DFT results

formula & space group & functional & atomic volume [Å³/atom] \\
\hline
BiGaTiS5 & P3 & r²SCAN+rVV10 & 22.3 \\
Ni4RuTa3Te4 & P2/m & r²SCAN+rVV10 & 19.1 \\
ScNb3Mn4Be4 & Pmm2 & DFT (r2SCAN) & 13.3 \\
LiTcO4 & P-1 & DFT (r2SCAN) & 14.2 \\
SbTeCl & F-43m & rev-vdW-DF2 & 32.8 \\
Na2In3Bi3 & P3m1 & DFT (r2SCAN) & 32.8 \\
YFeSi2 & Cmcm & DFT (PBEsol) & 15.9 \\
V3AlC2 & P63/mmc & DFT (r2SCAN) & 10.9 \\
defect chalcopyrite ZnGa2Se4 & - & DFT (r2SCAN) & 24.2 \\
ZrFe5Ge & P4/nmm & DFT (r2SCAN) & 13.9 \\
Hf2TiN4 & P2/c & DFT (r2SCAN) & 12.4 \\
Mn2Zn3Sb4 & P3m1 & r²SCAN+rVV10 & 22.9 \\